* LiYBaTe3 (space group P2_1/m), constrained to the BaYLiSe3 lattice: B1WC calculated band gap E_g 1.0 eV
* ordered Ba0.75Sr0.25CuO2 (space group Cm): sX-LDA calculated band gap E_g 0.0 eV
* In2ZnGeO6 (space group R3), -2.4% uniaxial deformation along [0001], cell otherwise fixed: GW (G₀W₀@r2SCAN) calculated band gap E_g 3.5 eV
* Co4FeV3 (space group I4/mmm): GGA-PBEsol calculated band gap E_g 0.0 eV
* Ta5Mn4Co (space group P4/mmm): GGA-PBEsol calculated band gap E_g 0.0 eV
* Zn5MnPt6 (space group Immm): HSE (remark: not the ground state) calculated band gap E_g 0.0 eV
* ordered PtGeTe0.5Se0.5 (space group P2_1), +1% uniaxial deformation along [010]: rMS-RPBEl (remark: doubtful: the gap is so narrow that the bands may be crossed or inverted) calculated band gap E_g 0.1 eV
* La2Co4SiGeN2 (space group Amm2), spins ferromagnetic: GGA-PBEsol calculated band gap E_g 0.0 eV
* Pb3STeSe (space group C2/m): r2SCAN+rVV10 calculated band gap E_g 0.7 eV
* TaNi6Cd (space group P4/mmm), -3% biaxial strain in the (001) plane: r²SCAN calculated band gap E_g 0.0 eV
* PbSr2Ba2GeS8 (space group Pm): ωB97X calculated band gap E_g 7.1 eV
* Si2H2Cl4 (space group P2_1/c): LAK calculated band gap E_g 5.2 eV
* TaSnTiS6 (space group R3), biaxial ε_∥ = +1.6%, (0001) plane: rVV10 calculated band gap E_g 0.0 eV
* AuNiP (space group P4/nmm): r²SCAN calculated band gap E_g 0.0 eV
* LiNCO (space group R-3): HSE calculated band gap E_g 6.6 eV
* Zn3CdGeO6 (space group R3m), constrained to the CdZn3SnO6 lattice: HSE calculated band gap E_g 1.2 eV